When tetragonal KGaTe$_2$ (I$\bar{4}$2d, No. 122) is calculated with PET-OMat-S (machine-learned potential), the formation energy is -0.68 eV/atom.
We ran RPA@r2SCAN on cubic TaMnFeSn (F$\bar{4}$3m, No. 216) and found that its formation energy is -0.15 eV/atom.
When trigonal In$_2$Al$_4$AsSb$_5$ (P3m1, No. 156) is calculated with mBEEF, the formation energy is -0.27 eV/atom.
When La2Cu2SbP (P-6m2) is calculated with PET-OMat-S (machine-learned potential), the formation energy is -0.86 eV/atom.
We ran MACE-MPA-0 (machine-learned potential) on hexagonal Ta$_4$ZnC$_2$P (P$\bar{6}$m2, No. 187) and found that its formation energy is -0.57 eV/atom.
We ran LDA on Rb2VF4 (I4/mmm) (remark: doubtful: it includes the strain energy of another functional's geometry) and found that its formation energy is -2.79 eV/atom.
When monoclinic ordered CdAs$_{0.25}$P$_{1.75}$ (P2, No. 3) is calculated with AM05, the formation energy is -0.11 eV/atom.
When orthorhombic Ta$_2$NbIr (Ama2, No. 40) is calculated with PBEsol, the formation energy is -0.46 eV/atom.
When tetragonal ZnSiSb$_2$ (I$\bar{4}$2d, No. 122) is calculated with r²SCAN, the formation energy is -0.02 eV/atom.
We ran r²SCAN on orthorhombic PtPdAgIn (Pmmm, No. 47) and found that its formation energy is -0.40 eV/atom.
We ran AM05 on tetragonal Na$_2$HfCl$_4$Br$_2$ (I4/m, No. 87) (remark: doubtful: it includes the strain energy of another functional's geometry) and found that its formation energy is -1.70 eV/atom.
When AgCaSbO4 (I-4) is calculated with r²SCAN, the formation energy is -1.56 eV/atom.
When NaRbSeO4 (I-4) is calculated with r²SCAN, the formation energy is -1.49 eV/atom.
We ran PBEsol on B3 quicklime and found that its formation energy is -2.84 eV/atom. In experiments on CaO (Fm-3m), the formation enthalpy is -635.5 kJ/mol (298.15 K).
We ran r²SCAN on rhombohedral C$_7$Si (R3m, No. 160) and found that its formation energy is 0.34 eV/atom.
We ran r²SCAN on Cd3S2Se (R3m) and found that its formation energy is -0.80 eV/atom.
When monoclinic Sr$_2$PdPtP$_2$ (Pc, No. 7) is calculated with r²SCAN, the formation energy is -1.17 eV/atom.
We ran HSE06 on tetragonal Ti$_3$PtZn$_2$ (P4mm, No. 99) and found that its formation energy is -0.47 eV/atom.
We ran PBEsol on orthorhombic Mg$_2$VAs$_3$ (Cmc2$_1$, No. 36) and found that its formation energy is -0.16 eV/atom.
We ran optB88-vdW on tetragonal Ba$_4$BiTe$_2$Br (I4/mmm, No. 139) and found that its formation energy is -1.78 eV/atom.
We ran HSE06 on monoclinic Pt$_5$Li (C2/m, No. 12) and found that its formation energy is -0.30 eV/atom.
We ran PBEsol on orthorhombic Ag$_2$SbOF$_5$ (Imm2, No. 44) and found that its formation energy is -1.50 eV/atom.
We ran SevenNet-l3i5 (machine-learned potential) on orthorhombic RbKNaTiOF$_5$ (Imm2, No. 44) and found that its formation energy is -3.08 eV/atom.
We ran PBEsol on tetragonal SrAg$_2$P$_4$ (I4/mmm, No. 139) and found that its formation energy is -0.24 eV/atom.
When monoclinic Hf$_2$Zr$_2$Se$_4$STe$_3$ (Pm, No. 6) is calculated with optPBE-vdW, the formation energy is -1.23 eV/atom.
When orthorhombic Ga$_3$AlAs$_2$Sb$_2$ (Cmm2, No. 35) is calculated with r²SCAN, the formation energy is -0.33 eV/atom.
When tetragonal BaSrWMoO$_8$ (I$\bar{4}$, No. 82) is calculated with HSE06, the formation energy is -2.62 eV/atom.
We ran r²SCAN on trigonal HfV$_2$Rh$_9$ (P$\bar{3}$m1, No. 164) and found that its formation energy is -0.53 eV/atom.
We ran PET-OMat-S (machine-learned potential) on Cd5Se3Te2 (Immm) and found that its formation energy is -0.39 eV/atom.
We ran optB88-vdW on rhombohedral Ta$_2$PtCu$_3$ (R$\bar{3}$m, No. 166) (remark: doubtful: it includes the strain energy of another functional's geometry) and found that its formation energy is -0.03 eV/atom.
When Tl2In3Br3I2 (C2/m) is calculated with OFR2 (remark: doubtful: it includes the strain energy of another functional's geometry), the formation energy is -0.78 eV/atom.
We ran r²SCAN on rhombohedral SrCaSeTe (R3m, No. 160) and found that its formation energy is -2.14 eV/atom.